According to PBEsol ΔSCF on r2SCAN+rVV10 geometries, a surface W atom (bonded to 10 W, and to Si of the adsorbate; 0.1 Å above the adsorbate-free surface's top heavy atom) beside reacted SiH2Cl2 (split into SiH2 (on W) and 2 × Cl (on W)) on bare W(110) (coverage 0.88 per nm²) (remark: its lab check passed, but had no case like this; other products may be lower) has a BE(W 4f7/2) relative to the Fermi edge with single-line experimental calibration of 31.19 eV and a W 4f7/2 chemical shift referenced to the substrate's own W 4f7/2 line of -0.20 eV.